Computed values

## orthorhombic Pca2_1 Hf0.5Zr0.5O2 with La and Ce on 6.25% and 3.12% of the cation sites and compensating V_O on 1.56% of the O sites, stress-free, one Zr15Hf14La2CeO63 SQS, homogeneous ferroelectric reversal, oxygen shifting across the cation planes via the Pbcm phase
GGA-PBEsol results
remark: the same calculation in r2SCAN+rVV10 missed its lab check; real films switch at far lower fields
forward intrinsic coercive field (maximum-slope estimate from the switching path): 16.1 MV/cm
backward intrinsic coercive field (maximum-slope estimate from the switching path): 16.1 MV/cm

## an antiparallel bilayer of CdBr2 with its upper layer shifted 5/12 of the cell's long diagonal from AbC CbA stacking, sites lettered from the bottom, anions in capitals, AbC AcB is at 1/3
r²SCAN+rVV10 results
remark: not checked against measurements
energy measured from that of the AbC AcB stacking sequence: 7.90 meV per unit cell
van der Waals gap (distance between facing atomic planes): 3.257 angstrom
electrostatic potential offset between vacuum plateaus (top minus bottom): -2.7 mV

## one additional N atom incorporated in an amorphous Ta75Si25 matrix, one supercell, lowest-energy site, neighbors Ta 2.12, Ta 2.13, Ta 2.16, Ta 2.17, Ta 2.25, Ta 2.38 Å, no zero-point energy
PBEsol on rescaled r²SCAN geometries results
remark: not checked against measurements; the glass itself settled at a site, which makes this unsure; a most stable site has a host atom moved to another place, and a lower one may have been missed; a learned potential made the glass
solution energy E_sol at the lowest-energy site (per atom, referenced to N2 gas): -3.36 eV

## amorphous ternary oxide containing indium and zinc in a mole ratio of 1 to 5, Zn atom (bonded to 4 O; 2.05 Å from the defect) at an O vacancy (charge +2; the missing O was bonded to 4 Zn; nearest metals Zn at 2.0 Å, Zn at 2.1 Å, Zn at 2.3 Å, Zn at 2.5 Å and Zn at 3.3 Å)
HSE06 on r²SCAN geometries results
remark: such values missed their lab check; a learned potential made the glass; includes a lasting rearrangement of the glass
⁶⁷Zn NQCC (C_Q): 18.5 MHz

## non-crystalline In–Ga–Zn oxide with [In]:[Ga]:[Zn] = 2:2:1, O atom (neighbours Zn at 1.93 Å (which has 5 O), In at 2.13 Å (5 O), In at 2.23 Å (6 O), In at 2.61 Å (6 O)), melt-quench model no. 8, without defects, 1 eV smearing, energy calibration from the experimental ZnO peak position
r²SCAN with a full core hole results
remark: such values missed their lab check; a learned potential made the glass
photon energy at which the O K-edge absorption cross section first reaches 0.25 Mb: 531.21 eV
center of gravity of the O K-edge absorption from 528 to 548 eV: 538.46 eV
position of the 1st of 5 absorption peaks at the O K edge: 532.5 eV
E_peak (O K-edge XAS, 2nd of 5 peaks): 534.3 eV
position of the 3rd of 5 oxygen K-edge X-ray absorption peaks: 538.0 eV
O K-edge XAS peak position (4th of 5 peaks): 543.1 eV

## rhombohedral lanthanum aluminate, cobalt diffusing interstitially, path: the lowest for long-range travel, charge 0
r²SCAN results
remark: rough, as the host's stress is far from linear; a rival form or path lies close; the supercell may bias an open shell's anisotropy; depends on the cell's size; not checked against measurements
lowest eigenvalue of the saddle-point elastic dipole tensor relative to the orientation-averaged ground state (positive for lattice expansion): 0.9 eV
intermediate principal component of the activation elastic dipole, saddle point minus orientation-averaged ground state (positive if it expands the crystal): 7.0 eV
max. principal value of the migration dipole tensor, transition state minus orientational average of the ground state (> 0 for expansion): 12.7 eV

## rutile (titanium dioxide), Cr_Ti center, M_tot = 2 μ_B at q = 0, M_tot = 3 μ_B at q = -1
HISS results
remark: depends on the cell's size; such values missed their lab check
emission bandwidth at 0 K for electron capture by a center of charge 0: 0.63 eV

## pyridine adsorbed on bare Si(111), with adatoms and rest atoms (2×2), coverage 0.65 × 10¹⁴ cm⁻², molecular state
rev-vdW-DF2//r²SCAN+rVV10 results
remark: the same calculation in r2SCAN+rVV10 missed its lab check
adsorption energy (negative if bound): -1.31 eV

## GeSe2 in non-crystalline form, reaction Se-Se + H2 → Se-H + H-Se of one molecule with one Se-Se bond, arithmetic mean across 2 typical bonds
rev-vdW-DF2 on r²SCAN+rVV10 geometries results
remark: the same calculation in r2SCAN+rVV10 missed its lab check on reaction energies; a learned potential made the glass
ΔE_rxn (vs. free molecule + empty glass, negative = favourable): 0.17 eV

## Re [P63/mmc], Os migration by the vacancy mechanism, on Re's site, paired with a vacancy of Re
optB86b-vdW on r²SCAN geometries results
remark: the same calculation in r2SCAN missed its lab check on differences between solutes
activation energy for diffusion including vacancy formation, thermal equilibrium vacancies: 5.51 eV
activation energy of diffusion at a fixed vacancy concentration: 2.17 eV

## amorphous MgSiO3, reaction Si-O + H2 → Si-H + H-O of one molecule with one Si-O bond, at one 1.68 Å bond picked as typical, with the attacked Si bonded to 4 O, and the leaving O to 2 Si and 1 Mg at angles of 90° and 154° to the bond, with the molecule beside it, before it reacts
r²SCAN+rVV10 results
remark: a learned potential made the glass
net Bader charge of the silicon atom under attack: 3.23 e
Bader charge of the leaving oxygen: -1.66 e
net atomic charge of the molecule's attacking H from Bader analysis: 0.06 e
atoms-in-molecules (AIM) net charge of the transferred hydrogen: -0.07 e

## low-cristobalite SiO2(101) (single-silanol coverage: 4.9 nm⁻²), band of the rock of CH3 bonded to C (the highest in wavenumber of 5 such; 3 modes per cell) at the reacting site after the step O-H* + Hf(OiPr)4 → O-Hf(OiPr)3* + iPrOH, in-plane cell area of 1.6 nm²
GGA-PBEsol results
remark: not checked against measurements; another conformer than in r2SCAN+rVV10; the product may have lower forms; rough, from few k-points
IR intensity per cell summed over both in-plane directions: 100 km/mol